Simulation summary

compound  space group  method  average Born effective charge of In [e]
manganese indium aluminum sulfide (MnInAlS4)  Pnma  derived from Berry phases for the Born charges (r²SCAN)  3.96
cadmium indium molybdenum selenide (Cd2InMo3Se8)  R-3m  derived from Berry phases for the Born charges (r²SCAN)  3.41